First-principles data

* α-aluminum(III) oxide, Si–N complex (Si_Al–N_O), charge -1, spin 1/2, about C1 symmetry, nucleus: O with 3 Al at 1.79 to 1.91 Å, 2.37 Å from the atom with the most spin: PBEsol on HSE06 geometries (remark: this charge is never the stable one) ¹⁷O Fermi contact term -80.1 MHz, anisotropic ¹⁷O hyperfine coupling constant b (A∥ = a + 2b) -8.76 MHz, oxygen-17 quadrupole coupling constant (QCC) 2.43 MHz, local spin population from Voronoi analysis 0.071 electrons
* amorphous In-Ga-Zn oxide (In:Ga:Zn = 2:3:1), In atom (neighbours O at 2.06, 2.19, 2.21 and 2.39 Å; H at 1.77 Å; nearest metal Zn at 3.18 Å; 1.72 Å from the defect) at an O vacancy holding one H (charge +1; as H on metal; the missing O was bonded to 1 In, 1 Ga and 1 Zn; nearest metals In at 1.7 Å, Zn at 2.1 Å, Ga at 2.4 Å, In at 3.2 Å and In at 3.4 Å): r2SCAN ΔSCF (remark: not checked against measurements; a learned potential made the glass; includes a lasting rearrangement of the glass; without the cell's charged background, about 0.2 eV higher per unit of positive charge) In 3d chemical shift in binding energy, referenced to the average of all In sites in the defect-free film 0.34 eV
* otherwise H-covered Si(001)-(2×1) with SB steps (rebonded), reaction CH3* + H* → CH4(g) (recombinative desorption) at the two atoms of the upper terrace's last dimer (Si-CH3 and Si-H), 4.73 nm² surface cell: RPBE//r2SCAN+rVV10 (remark: r2SCAN+rVV10 missed its lab check on barriers; a bare dimer is flat rather than buckled in some state) reaction barrier 2.71 eV, ΔE‡_rev (adsorbed products) 1.19 eV
* a single Ni adatom on Pt(111) under 3% of biaxial tension: PBEsol (remark: not checked against measurements) hopping diffusion barrier E_hop along the lowest-barrier direction 0.298 eV
* Al(N(CH3)2)3 + NH2 → Al(CH3NCH2)(N(CH3)2)2 + NH3 (gas-phase abstraction): ωB97M-V//ωB97X-D3(BJ) (remark: this method missed its lab check on activation energies; the saddle lies below the separated products) enthalpy of the doublet transition state relative to the separated reactants at 298 K -103.5 kJ/mol
* Br in place of one N atom 2.4 Å below the N-terminated ε-TaN(10-11) surface: RPBE on rescaled rev-vdW-DF2 geometries (remark: the same calculation in rev-vdW-DF2 missed its lab check on pure metals; metastable, as the impurity lies over 1 eV lower away from the site) substitution energy of Br for N, Br from gaseous HBr minus ½ H2, N returned to gaseous NH3 minus 3/2 H2 7.28 eV, seg. energy (ref. like site at depth 4.8 Å, negative favors this site) -0.27 eV
* β-Si3N4(0001) with surface densities of 6.0 nm⁻² for NH2 and 6.0 nm⁻² for NH, gain peak (mostly the bend of NH bonded to two Si) in the infrared difference spectrum (after less before, reacting groups only, field normal to the surface, 20 cm-1 line width) of the step N-H* + Si(nPr)(OMe)3 → N-Si(nPr)(OMe)2* + MeOH, cell area 1.5 nm²: r2SCAN+rVV10 (remark: not checked against measurements; the product may have lower forms) IR band strength gained per cell, quoted for a single line with the same peak height 75 km/mol
* monoclinic hafnium(IV) oxide (P21/c), Zr–Al complex (Zr_Hf–Al_Hf), charge 0, spin 1/2, about C1 symmetry, nucleus: Zr with 7 O at 2.05 to 2.42 Å, part of the defect, 4.75 Å from the atom with the most spin: HSE06 (remark: a lower, rearranged state exists; the isotropic part is numerically unsure by about 3 MHz; the isotropic part lacks core polarization) smallest-magnitude principal value of the ⁹¹Zr hyperfine tensor 0.12 MHz, A(⁹¹Zr) principal value (middle in magnitude) -0.12 MHz, A(⁹¹Zr) principal value (largest in magnitude) 0.16 MHz
* oxygen vacancy defect in a monoclinic-phase HfO2(010) capacitor with top and bottom TiN(001) electrodes and 7.5 more oxygen atoms per nm², in m-HfO2, 7.1 Å from the outermost atomic plane of the electrode at interface 1, coordinated by 4 Hf, 9.4×10¹³ cm⁻²: HSE06 (remark: one site in one model; only metastable here; another charge is nearly as low) q at EF of the electrode 2 e, number of electrons transferred from the defect to the electrode (Bader) 0.74, shortest Hf–Hf interatomic distance across the vacancy 3.68 Å
* acetylacetone (enol) adsorbed on AlN(0001), with OH on three in four of the top Al atoms and H2O on the rest, adsorbed without dissociation, 1.00/nm²: RPBE-D3//r2SCAN+rVV10 (remark: not checked against measurements; the slab has an unscreened polarization field; the surface is metastable, as it has a lower form) adsorption energy E_ads (negative = exothermic) -0.55 eV
* SiO2/Si(001) interface, O atom (bonded to 2 Si at 1.64 to 1.66 Å with an angle of 144°; 3.7 Å from the defect's centre; 0.4 Å into the Si from the interface) at a Si dangling bond (backed by three Si, a model of the Pb1 centre) with added S (charge +1; at the interface) in a stack: PBEsol ΔSCF on HSE06 geometries (remark: atoms' shifts narrowly missed their lab check; one small model of the interface) change in the same atom's O 1s binding energy on introducing the defect 0.27 eV, initial-state term of ΔEB(O 1s) relative to the same atom in the defect-free model 0.48 eV, final-state component of the O 1s CLS vs. the same atom in the defect-free cell -0.21 eV
* (111)-oriented bixbyite In2O3 with a bare surface, Cl atom (bonded to 2 In of the surface) of reacted TiCl4 (split into Cl3Ti (on In and O) and Cl (on In)), coverage = 0.56/nm2: HSE06 ΔSCF on r2SCAN+rVV10 geometries (remark: not checked against measurements; other products may be lower) EB(Cl 2p3/2) − EB(Cl 2p3/2, Cl bonded to Ti in TiCl4 gas) -2.56 eV